Simulation summary

compound & symmetry & case & method & remark & result \\
\hline
interstitial O at the (113) twin boundary in C54 TiSi2 & - & 1.4 solute atoms per nm², with a the shortest axis and c the longest & LAK + Landauer transport & the same calculation in r2SCAN missed its lab check on pure metals' clean boundaries; may not be converged & segregation-induced change in GB specific resistance 0.25 fΩ m²; ASR (area-specific resistance) 1.91 fΩ m²; mean electron reflection probability 53.5 %; ballistic Landauer conductance per unit area 0.2808 ×10¹⁵ S/m² \\
the gas-phase dissociation CH2I2⁺ (rearranged) → CHI2 + H⁺ & - & - & ωB97M-V//ωB97X-D3(BJ) & not checked against measurements & dissociation energy at 0 K 8.46 eV \\
β-Si3N4 (0001) surface without adsorbates & - & Cl atom (in Cl3Si; bonded to Si, and to Si of the surface) of reacted SiCl4 (split into Cl3Si (on N and Si) and Cl (on Si)), coverage 0.67 per nm² & r2SCAN ΔSCF on r2SCAN+rVV10 geometries & not checked against measurements; the surface is metastable, as it has a lower form; other products may be lower & Cl 2p3/2 core-level shift with respect to Si-bound Cl in gaseous SiCl4 -0.05 eV; Cl 2p3/2 BE shift, initial-state part (reference: Cl bonded to Si in gas-phase SiCl4) 1.57 eV; electronic relaxation part of the chlorine 2p3/2 XPS shift, referenced to Cl attached to Si in SiCl4 vapour -1.62 eV \\
gas-phase dissociation TiCl3(NHMe) → TiCl3 + NHMe & - & - & B2GP-PLYP-D3(BJ)//ωB97X-D3(BJ) & not checked against measurements & BDE(0 K) 3.46 eV \\
Zr & P6_3/mmc & substitutional titanium impurity & r²SCAN & not checked against measurements & E_sol(Ti) vs. bulk Ti 0.21 eV \\
low-density amorphous InGaZnO4 (5.53 g/cm³) & - & O atom (bonded to 3 In and 1 Zn; 2.21 Å from the defect) at an O vacancy (charge +2; the missing O was bonded to 3 In and 1 Ga; nearest metals Ga at 2.1 Å, In at 2.4 Å, In at 2.4 Å, In at 2.6 Å and In at 3.1 Å) & LAK on r2SCAN geometries & such values missed their lab check; a learned potential made the glass & ¹⁷O NMR quadrupolar coupling parameter C_Q -2.20 MHz \\
amorphous ternary oxide containing indium and zinc in a mole ratio of 1 to 3 & - & O atom (bonded to 1 In and 3 Zn; 3.32 Å from the defect) at an O vacancy holding one H (charge -1; as H on metal; the missing O was bonded to 3 In and 1 Zn; nearest metals In at 1.7 Å, Zn at 2.0 Å, Zn at 2.2 Å, Zn at 2.7 Å and Zn at 3.0 Å) & HSE06 on r2SCAN geometries & such values missed their lab check; a learned potential made the glass; it may ionize in a larger cell; metals trap two of the electrons, and in HSE06 such forms are almost never as stable as charge +1 & ¹⁷O NMR quadrupolar coupling parameter C_Q 3.33 MHz \\
amorphous ternary oxide containing indium and zinc in a mole ratio of 1 to 5 & - & Zn atom (bonded to 4 O; 3.08 Å from the defect) at an O vacancy (charge 0; the missing O was bonded to 1 In and 3 Zn; nearest metals Zn at 1.6 Å, Zn at 1.7 Å, In at 2.2 Å, Zn at 2.6 Å and Zn at 3.1 Å) & r²SCAN & such values missed their lab check; a learned potential made the glass & C_Q (e²qQ/h) of ⁶⁷Zn 19.1 MHz; EFG tensor asymmetry 0.53 \\
aqueous oxidation of the Si-Si bond of Si(AsH2)(SiH3)(OH)-SiH3 (a cluster model of silicon with arsenic) by H2O2 & - & 3 further explicit waters, etchant at 1 mol/L, multistep oxidation & r2SCAN-D4/SMD//B3LYP-D4 & this method missed its lab check; in ωB97M-V/SMD it lies below a neighboring minimum, so is no barrier from that side & Gibbs energy of activation for TS1 measured from the separated reactants (Si-O formation and H transfer, 25 °C) 54.0 kJ mol⁻¹ \\
Cd–W pair (neutral atoms, isolated) & - & lowest electronic state found & scalar-relativistic r2SCAN & - & E(next) − E(lowest) for the electron configurations found at R = 1.5 Å 0.18 eV; E(next) − E(lowest) for the electron configurations found at R = 1.6 Å 0.35 eV; E(next) − E(lowest) for the electron configurations found at R = 1.8 Å 0.11 eV; E(next) − E(lowest) for the electron configurations found at R = 2 Å 0.65 eV \\
TiO2 (anatase, 8 f.u.) with Bi on 1 of the Ti sites and F on 1 of the O sites & - & lowest arrangement found, stress-free, space group Cm & r2SCAN+rVV10 & not checked against measurements; functionals give different space groups & mean titanium–ligand distance 1.938 Å; shortest Ti bond length 1.846 Å; Ti effective coordination number 5.8; maximum titanium offset with respect to its site in the ideal structure 0.31 Å; mean bismuth–ligand distance 2.295 Å; shortest Bi bond length 2.194 Å \\
c-In2O3 & - & zinc in an interstitial position, charge +2, no free-carrier scattering, 1e20 defects/cm³ & r2SCAN + T-matrix and Boltzmann transport & this method missed its lab check on dopants that give free carriers; the defect's scattering is probably a little low & mean defect-induced phonon scattering rate at 0.5 THz 0.17 ns⁻¹; mean defect-induced phonon scattering rate at 1 THz 3.9 ns⁻¹; mean defect-induced phonon scattering rate at 1.5 THz 47 ns⁻¹; mean defect-induced phonon scattering rate at 2 THz 190 ns⁻¹; mean defect-induced phonon scattering rate at 3 THz 120 ns⁻¹; mean defect-induced phonon scattering rate at 4 THz 110 ns⁻¹ \\
CoSi2 thermal ALD (substrate: Si-terminated CoSi2(111), first pulse: Co(iPr-amd)2, second pulse: SiH3Cl) & - & doses: 10 Pa for 2 s then 100 Pa for 10 s, with 5 s purges, iPr-amd: N,N'-diisopropylacetamidinate & a mean-field microkinetic model on r2SCAN+rVV10//rev-vdW-DF2 (worse than guessing on published processes) & this model missed its lab check; growth from the precursor alone may be false; the precursor already loosens a ligand as it lands; the model has no sink for the precursor's carbon, so any that stays limits growth; some by-products' volatility is assumed; the precursor may be bound too weakly, as this method favours another spin; saturation is unsure, as dense layers rebuild the surface; no growth of CoSi2, with solid C favoured; that may be false, as this functional puts deposition too far uphill; not yet steady & net Co GPC at 200 °C 0.00 atoms/nm²; net Si GPC at 200 °C 0.0053 atoms/nm²; net Co GPC at 300 °C 0.0084 atoms/nm²; net Si GPC at 300 °C 0.017 atoms/nm² \\
the reaction CH3C(O)CHCCHC* + O* → CH2C(O)CHCCHC* + OH* on Ru(0001) & - & - & rev-vdW-DF2 & the barrier may be too low, as DFT didn't follow the whole path & C–H distance in the transition state, breaking bond 1.62 Å; H–O distance in the transition state, forming bond 1.12 Å; magnitude of the imaginary vibrational wavenumber at the saddle point, slab kept rigid 767 1/cm; net QTAIM charge on the adsorbate in the transition state -1.90 e; ΔE_ZPE‡ for the forward reaction -0.16 eV \\
gaseous Cu(OMe) & - & name: methoxocopper & CCSD(T)//ωB97X-D3(BJ) & not checked against measurements & vertical ionization energy 8.61 eV; IE_ad 8.45 eV; vertical electron affinity 1.01 eV; AEA 1.04 eV; vertical detachment energy (VDE) of the anion 1.16 eV \\
sp²-bonded a-BN & - & one Ar atom, at one cell's bottleneck, in a ring of 6 B and 6 N atoms, centred 1.79 Å from the nearest atom of the undisturbed glass, closest contact Ar to B 2.42 Å & rev-vdW-DF2 on r2SCAN+rVV10 geometries & not checked against measurements; the glass is a bond-switching model & permeation barrier (highest point on the lowest-barrier path through the glass, relative to the free gas) 4.26 eV; diffusion activation energy E_D (maximum along the most favourable pathway through the glass, measured from the most stable site) 4.60 eV \\
clean NiSi(010) (Pnma setting, b the shortest axis) & - & Al atom (in C2H6Al; bonded to H and 2 C, and to 2 Ni of the surface) of reacted AlMe3 (split into C2H6Al (on Ni and Si) and CH3 (on Si)), coverage 0.89 per nm² & PBEsol ΔSCF on r2SCAN+rVV10 geometries & not checked against measurements; the thin slab distorts; the surface is metastable, as it has a lower form; other products may be lower & core-level Al 2p3/2 binding-energy shift (relative to Al bonded to 3 C in gaseous AlMe3, after adding the adsorbate-free surface's work function) -2.22 eV \\
amorphous phase of Al2O3 & - & one Ar atom, at one cell's bottleneck, in a ring of 6 Al and 6 O atoms, centred 1.42 Å from the nearest atom of the undisturbed glass, closest contact Ar to Al 2.45 Å, at the transition state & r2SCAN+rVV10 & a learned potential made the glass; bonds of the glass change & ω_harm of the guest (highest mode, fixed host) 300 1/cm; 2nd highest guest harmonic frequency in the frozen-host approximation 170 1/cm \\
amorphous mixed oxide of indium, gallium and zinc in the atomic proportions 3:2:1 & - & O atom (bonded to 3 In; 2.83 Å from the defect) at an O vacancy holding one H (charge +1; as H on metal; the missing O was bonded to 3 In and 1 Ga; nearest metals In at 1.9 Å, In at 2.2 Å, In at 2.6 Å, Ga at 2.7 Å and In at 3.8 Å) & r²SCAN & such values missed their lab check; a learned potential made the glass & ¹⁷O NMR quadrupolar coupling parameter C_Q 5.86 MHz; EFG tensor asymmetry 0.13 \\
dehydrated a-SiO2 surface carrying free OH groups (1.4 per nm²) alongside strained, exposed Si atoms & - & F atom (in C2F3O2; bonded to C; one of 3 alike) of reacted CF3COOH (split into C2F3O2 (on Si) and H (on O)), coverage 0.69 per nm² & HSE06 ΔSCF on r2SCAN+rVV10 geometries & its lab check passed, but had no case like this; one small patch, and a learned potential made the glass; the surface is metastable, as it has a lower form; other products may be lower & F 1s core ionization energy (relative to the vacuum level of the surface with no adsorbate, calibrated using one experimental peak) 694.22 eV \\
WCl5 adsorbed on H-terminated Si(111), with one H on each top Si atom & - & coverage 0.87 per nm², intact & r2SCAN+rVV10 & not checked against measurements & adsorption energy, defined as E(adsorbate/surface) − E(surface) − E(free adsorbate) -0.39 eV \\
gaseous Sn(OtBu) & - & name: (tert-butoxo)tin & binary-encounter-Bethe (BEB) theory on Hartree-Fock orbitals with an ωB97M-V threshold & not checked against measurements & electron-impact total ionization cross section (TICS) at 8 eV 0.519 Å²; electron-impact total ionization cross section (TICS) at 10 eV 1.12 Å²; electron-impact total ionization cross section (TICS) at 12 eV 1.79 Å²; electron-impact total ionization cross section (TICS) at 15 eV 3.29 Å²; electron-impact total ionization cross section (TICS) at 20 eV 6.79 Å²; electron-impact total ionization cross section (TICS) at 30 eV 11.7 Å² \\
gaseous HfI4 & - & name: hafnium tetraiodide & ωB97X-D3(BJ) & - & Hf partial atomic charge (Hirshfeld) 0.39 e; Hirshfeld charge q(I) per atom -0.10 e \\
the aqueous conversion of [TiO(C2H4NO2)(OH)2(H2O)]⁻ (distorted octahedral, singlet, ligand bound by 1 amine N and 1 carboxyl O) to [Ti(C2H4NO2)(OH)4]⁻ (octahedral, singlet, ligand bound by 1 amine N and 1 carboxyl O) & - & balanced by liquid water; ligand, in any protonation state: glycinate & PBE0-D3(BJ)/SMD//B3LYP-D4 with no outer waters & not checked against measurements & Gibbs energy change under standard-state conditions at 25 °C -1.1 kJ mol⁻¹ \\
amorphous mixed oxide of indium, gallium and zinc in the atomic proportions 1:3:6 & - & O atom (bonded to 2 Ga and 1 Zn; 2.73 Å from the defect) at an O vacancy (charge 0; the missing O was bonded to 2 Ga and 1 Zn; nearest metals Ga at 1.3 Å, Ga at 1.3 Å, Zn at 3.0 Å, Zn at 3.0 Å and Zn at 3.5 Å) & r²SCAN & such values missed their lab check; a learned potential made the glass; includes a lasting rearrangement of the glass & ¹⁷O NMR quadrupolar coupling parameter C_Q 5.61 MHz; EFG tensor asymmetry 0.42 \\
elementary step C2H2* → CHC* + H* at the Al/Ir-terminated (110) surface of IrAl & - & - & harmonic transition-state theory on rev-vdW-DF2 & this method missed its lab check on barriers & log10(k_f/s⁻¹) at 200 °C -2.4; log10(k_f/s⁻¹) at 300 °C 0.5; log10(k_f/s⁻¹) at 400 °C 2.6; log10 of the reverse reaction rate per site in s⁻¹ at unit coverages and 300 °C 3.1; log10 of the fraction of gas-phase collisions with the surface that lead to reaction at 300 °C 0.0 \\
monolayer MoSe2 on a polar monolayer of α-In2Se3-type In2S3 & - & 2×2 on √3×√3 cells, rotated by 30°, the polar layer strained to fit, the polar layer's dipole towards MoSe2, which lies on its fourfold side & r2SCAN+rVV10 & not checked against measurements & valence band maximum relative to the vacuum above (at K in the supercell's folded zone) -5.583 eV; proportion of the valence-band-edge state localised in layer 1 from the bottom 0.00 %; proportion of the valence-band-edge state localised in layer 2 from the bottom 100 %; conduction band minimum relative to the vacuum above (at K in the supercell's folded zone) -3.999 eV; CBM weight on layer 1 from the bottom 0.00 %; CBM weight on layer 2 from the bottom 100 % \\
AlLi & Fd-3m & - & r²SCAN & not checked against measurements & Schottky defect formation energy per formula unit, non-interacting defects 0.27 eV; formation energy of a well-separated antisite pair 0.97 eV; E_f(V_Li + Li_i) at infinite separation 1.97 eV; E_f(V_Al + Al_i) at infinite separation 3.36 eV \\
clean RuAl(110) surface & - & Cl atom (bonded to Al and 2 Ru of the surface; one of 2 alike) of reacted InCl3 (split into ClIn (on Ru) and 2 × Cl (on Al and Ru)), coverage 1.00 per nm² & RPBE ΔSCF on r2SCAN+rVV10 geometries & its lab check passed, but had no case like this; other products may be lower & binding energy of the Cl 2p3/2 photoemission line (zero at the Fermi level, calibrated using one measured line) 198.87 eV \\
gas-phase EI fragmentation GaHF + e⁻ → [GaF]⁺ + H + 2e⁻ & - & - & PBE0-D3(BJ)//ωB97X-D3(BJ) & not checked against measurements & thermochemical threshold at 0 K 11.34 eV \\
PH2* → PH* + H* step on the Ni-terminated δ-Ni2Si(100) slab (axes b < a < c) & - & - & RPBE//rev-vdW-DF2 & not checked against measurements & ΔE_rxn (species adsorbed separately) 0.20 eV \\
gaseous Al(OH)2 & - & name: dihydroxoaluminium & ωB97M-V//ωB97X-D3(BJ) & - & ΔE for anion relaxation from the neutral equilibrium structure -0.28 eV \\